{"formula": "O₇Tc₂Y₂", "sg": "No. 227", "xc": "DFT-r2SCAN", "electron density of states mass [m_e]": 6.5, "effective density of conduction states at 300 K [per cm³]": 4.1e+20, "distance to the next conduction band of its spin [eV]": 0.00, "hole mass [m_e]": 4.4, "hole density of states mass [m_e]": 4.5, "effective density of valence states at 300 K [per cm³]": 2.4e+20}
{"formula": "C₉H₁₆O₃", "sg": "No. 4", "xc": "r2SCAN+rVV10", "electron density of states mass [m_e]": 5.2, "effective density of conduction states at 300 K [per cm³]": 3e+20, "distance to the next conduction band [eV]": 0.05, "hole mass [m_e]": 19, "hole density of states mass [m_e]": 17, "effective density of valence states at 300 K [per cm³]": 1.7e+21}
{"formula": "Tutton salt Rb₂Mg(SeO₄)₂·6H₂O", "xc": "DFT-r2SCAN", "electron density of states mass [m_e]": 0.62, "effective density of conduction states at 300 K [per cm³]": 1.2e+19, "distance to the next conduction band [eV]": 0.54, "hole density of states mass [m_e]": 33, "effective density of valence states at 300 K [per cm³]": 4.7e+21, "distance to the next valence band [eV]": 0.00}
{"formula": "ThCr2Si2-type Co₂Se₂Tl", "sg": "No. 139", "xc": "DFT-r2SCAN", "electron density of states mass [m_e]": 2.1, "effective density of conduction states at 300 K [per cm³]": 7.8e+19, "distance to the next conduction band of its spin [eV]": 0.10, "hole mass [m_e]": 1.3, "hole density of states mass [m_e]": 2.0, "effective density of valence states at 300 K [per cm³]": 6.9e+19}
{"formula": "C₁₃H₉BCl₃N", "sg": "No. 2", "xc": "r2SCAN+rVV10", "electron density of states mass [m_e]": 3.3, "effective density of conduction states at 300 K [per cm³]": 1.5e+20, "distance to the next conduction band [eV]": 0.14, "hole mass [m_e]": 18, "hole density of states mass [m_e]": 11, "effective density of valence states at 300 K [per cm³]": 9.7e+20}
{"formula": "Ru(HF2)F4", "sg": "P-1", "xc": "r2SCAN+rVV10", "electron density of states mass [m_e]": 28, "effective density of conduction states at 300 K [per cm³]": 3.8e+21, "distance to the next conduction band of its spin [eV]": 0.01, "hole mass [m_e]": 29, "hole density of states mass [m_e]": 19, "effective density of valence states at 300 K [per cm³]": 2.1e+21}
{"formula": "Br₆InMnY", "sg": "No. 163", "xc": "r2SCAN+U+rVV10", "electron density of states mass [m_e]": 5.1, "effective density of conduction states at 300 K [per cm³]": 2.9e+20, "distance to the next conduction band of its spin [eV]": 0.00, "hole mass [m_e]": 1.0, "hole density of states mass [m_e]": 1.1, "effective density of valence states at 300 K [per cm³]": 3e+19}
{"formula": "BaF₈Fe₂", "sg": "No. 5", "xc": "r2SCAN+U", "electron density of states mass [m_e]": 49, "effective density of conduction states at 300 K [per cm³]": 8.7e+21, "distance to the next conduction band of its spin [eV]": 0.01, "hole mass [m_e]": 13, "hole density of states mass [m_e]": 15, "effective density of valence states at 300 K [per cm³]": 1.5e+21}
{"formula": "RbAuGeS3", "sg": "C2/m", "xc": "r2SCAN+rVV10", "electron density of states mass [m_e]": 0.72, "effective density of conduction states at 300 K [per cm³]": 1.5e+19, "distance to the next conduction band [eV]": 0.31, "hole mass [m_e]": 1.2, "hole density of states mass [m_e]": 1.4, "effective density of valence states at 300 K [per cm³]": 4.2e+19}
{"formula": "RbTb(SeO4)2", "sg": "P-3", "xc": "DFT-r2SCAN", "electron density of states mass [m_e]": 0.60, "effective density of conduction states at 300 K [per cm³]": 1.2e+19, "distance to the next conduction band [eV]": 1.21, "hole mass [m_e]": 9.4, "hole density of states mass [m_e]": 16, "effective density of valence states at 300 K [per cm³]": 1.7e+21}
{"formula": "B₃BeNaO₆", "sg": "No. 33", "xc": "DFT-r2SCAN", "electron density of states mass [m_e]": 0.61, "effective density of conduction states at 300 K [per cm³]": 1.2e+19, "distance to the next conduction band [eV]": 0.61, "hole mass [m_e]": 11, "hole density of states mass [m_e]": 16, "effective density of valence states at 300 K [per cm³]": 1.6e+21}
{"formula": "Ra3Ti3O8", "sg": "P-1", "xc": "r2SCAN+U", "electron density of states mass [m_e]": 2.6, "effective density of conduction states at 300 K [per cm³]": 1e+20, "distance to the next conduction band of its spin [eV]": 0.03, "hole mass [m_e]": 1.7, "hole density of states mass [m_e]": 2.5, "effective density of valence states at 300 K [per cm³]": 9.9e+19}
{"formula": "calcium zirconium oxide (CaZrO₃)", "sg": "No. 99", "xc": "DFT-r2SCAN", "electron density of states mass [m_e]": 0.98, "effective density of conduction states at 300 K [per cm³]": 2.4e+19, "distance to the next conduction band [eV]": 0.23, "hole mass [m_e]": 1.7, "hole density of states mass [m_e]": 4.9, "effective density of valence states at 300 K [per cm³]": 2.7e+20}
{"formula": "As₂MgSe₄", "sg": "No. 166", "xc": "r2SCAN+rVV10", "electron density of states mass [m_e]": 0.28, "effective density of conduction states at 300 K [per cm³]": 3.6e+18, "distance to the next conduction band [eV]": 0.60, "hole mass [m_e]": 1.4, "hole density of states mass [m_e]": 3.8, "effective density of valence states at 300 K [per cm³]": 1.9e+20}
{"formula": "Tl2Ce2NpS6", "sg": "C2/m", "xc": "r2SCAN+rVV10", "electron density of states mass [m_e]": 9.0, "effective density of conduction states at 300 K [per cm³]": 6.7e+20, "distance to the next conduction band of its spin [eV]": 0.00, "distance to the conduction bottom of the other spin [eV]": 0.65, "hole mass [m_e]": 29, "hole density of states mass [m_e]": 10}
{"formula": "Br₆LiPuSr", "sg": "No. 163", "xc": "r2SCAN+rVV10", "electron density of states mass [m_e]": 20, "effective density of conduction states at 300 K [per cm³]": 2.2e+21, "distance to the next conduction band of its spin [eV]": 0.00, "distance to the conduction bottom of the other spin [eV]": 1.66, "hole density of states mass [m_e]": 24, "effective density of valence states at 300 K [per cm³]": 3e+21}
{"formula": "Na2PaCl6", "sg": "P42/mnm", "xc": "r2SCAN+rVV10", "electron density of states mass [m_e]": 21, "effective density of conduction states at 300 K [per cm³]": 2.4e+21, "distance to the next conduction band of its spin [eV]": 0.00, "distance to the conduction bottom of the other spin [eV]": 0.32, "hole density of states mass [m_e]": 24, "effective density of valence states at 300 K [per cm³]": 3e+21}
{"formula": "CaFeAmO4", "sg": "Cmc21", "xc": "r2SCAN+U", "electron density of states mass [m_e]": 4.9, "effective density of conduction states at 300 K [per cm³]": 2.7e+20, "distance to the next conduction band of its spin [eV]": 0.17, "distance to the conduction bottom of the other spin [eV]": 1.34, "hole mass [m_e]": 6.2, "hole density of states mass [m_e]": 5.3}
{"formula": "F₆Rb₃Tl", "sg": "No. 139", "xc": "DFT-r2SCAN", "electron density of states mass [m_e]": 0.66, "effective density of conduction states at 300 K [per cm³]": 1.3e+19, "distance to the next conduction band [eV]": 2.62, "hole mass [m_e]": 1.5, "hole density of states mass [m_e]": 4.1, "effective density of valence states at 300 K [per cm³]": 2.1e+20}
{"formula": "MgO₆Ra₂W", "sg": "No. 225", "xc": "DFT-r2SCAN", "electron density of states mass [m_e]": 2.7, "effective density of conduction states at 300 K [per cm³]": 1.1e+20, "distance to the next conduction band [eV]": 0.78, "hole mass [m_e]": 2.9, "hole density of states mass [m_e]": 13, "effective density of valence states at 300 K [per cm³]": 1.2e+21}
{"formula": "Cs₂S₄Te", "sg": "No. 12", "xc": "r2SCAN+rVV10", "electron density of states mass [m_e]": 0.71, "effective density of conduction states at 300 K [per cm³]": 1.5e+19, "distance to the next conduction band [eV]": 0.47, "hole mass [m_e]": 1.1, "hole density of states mass [m_e]": 4.8, "effective density of valence states at 300 K [per cm³]": 2.7e+20}
{"formula": "AgCaSe₃Y", "sg": "No. 63", "xc": "DFT-r2SCAN", "electron density of states mass [m_e]": 1.0, "effective density of conduction states at 300 K [per cm³]": 2.6e+19, "distance to the next conduction band [eV]": 0.13, "hole mass [m_e]": 0.75, "hole density of states mass [m_e]": 0.94, "effective density of valence states at 300 K [per cm³]": 2.3e+19}
{"formula": "O₈PuSrV₂", "sg": "No. 119", "xc": "DFT-r2SCAN", "electron density of states mass [m_e]": 5.5, "effective density of conduction states at 300 K [per cm³]": 3.3e+20, "distance to the next conduction band of its spin [eV]": 0.04, "distance to the conduction bottom of the other spin [eV]": 0.97, "hole mass [m_e]": 8.8, "hole density of states mass [m_e]": 9.4}
{"formula": "C₂₄H₂₈B₂N₁₆O₂Sr", "sg": "No. 2", "xc": "r2SCAN+rVV10", "electron density of states mass [m_e]": 10, "effective density of conduction states at 300 K [per cm³]": 7.9e+20, "distance to the next conduction band [eV]": 0.00, "hole mass [m_e]": 5.1, "hole density of states mass [m_e]": 4.3, "effective density of valence states at 300 K [per cm³]": 2.3e+20}
{"formula": "BiCa₂LaO₆", "sg": "No. 148", "xc": "DFT-r2SCAN", "electron density of states mass [m_e]": 2.3, "effective density of conduction states at 300 K [per cm³]": 8.8e+19, "distance to the next conduction band [eV]": 2.41, "hole mass [m_e]": 4.5, "hole density of states mass [m_e]": 13, "effective density of valence states at 300 K [per cm³]": 1.1e+21}
{"formula": "LiSm2OsO6", "sg": "P21/c", "xc": "DFT-r2SCAN", "electron density of states mass [m_e]": 4.1, "effective density of conduction states at 300 K [per cm³]": 2.1e+20, "distance to the next conduction band of its spin [eV]": 0.03, "hole mass [m_e]": 3.0, "hole density of states mass [m_e]": 3.1, "effective density of valence states at 300 K [per cm³]": 1.4e+20}
{"formula": "Sr2Cu(AsO4)2", "sg": "C2/m", "xc": "DFT-r2SCAN", "electron density of states mass [m_e]": 11, "effective density of conduction states at 300 K [per cm³]": 8.8e+20, "distance to the next conduction band of its spin [eV]": 1.71, "hole mass [m_e]": 12, "hole density of states mass [m_e]": 9.2, "effective density of valence states at 300 K [per cm³]": 7e+20}
{"formula": "C8H40N4O16P4", "sg": "P21/c", "xc": "r2SCAN+rVV10", "electron density of states mass [m_e]": 1.1, "effective density of conduction states at 300 K [per cm³]": 2.7e+19, "distance to the next conduction band [eV]": 0.57, "hole mass [m_e]": 13, "hole density of states mass [m_e]": 18, "effective density of valence states at 300 K [per cm³]": 1.8e+21}
{"formula": "ThCmO₄", "sg": "No. 141", "xc": "DFT-r2SCAN", "electron density of states mass [m_e]": 12, "effective density of conduction states at 300 K [per cm³]": 1.1e+21, "distance to the next conduction band of its spin [eV]": 2.76, "hole mass [m_e]": 1.7, "hole density of states mass [m_e]": 4.9, "effective density of valence states at 300 K [per cm³]": 2.7e+20}
{"formula": "Cl₆KMnRh", "sg": "No. 149", "xc": "r2SCAN+U+rVV10", "electron density of states mass [m_e]": 8.6, "effective density of conduction states at 300 K [per cm³]": 6.3e+20, "distance to the next conduction band of its spin [eV]": 0.05, "distance to the conduction bottom of the other spin [eV]": 0.00, "hole mass [m_e]": 9.1, "hole density of states mass [m_e]": 8.8}
{"formula": "NiO₈V₃", "sg": "No. 1", "xc": "r2SCAN+U", "electron density of states mass [m_e]": 4.3, "effective density of conduction states at 300 K [per cm³]": 2.2e+20, "distance to the next conduction band of its spin [eV]": 0.27, "distance to the conduction bottom of the other spin [eV]": 0.27, "hole mass [m_e]": 3.9, "hole density of states mass [m_e]": 4.4}
{"formula": "Ba₃Ho₂O₉W", "sg": "No. 164", "xc": "DFT-r2SCAN", "electron density of states mass [m_e]": 1.8, "effective density of conduction states at 300 K [per cm³]": 5.9e+19, "distance to the next conduction band [eV]": 0.10, "hole mass [m_e]": 2.2, "hole density of states mass [m_e]": 2.5, "effective density of valence states at 300 K [per cm³]": 1e+20}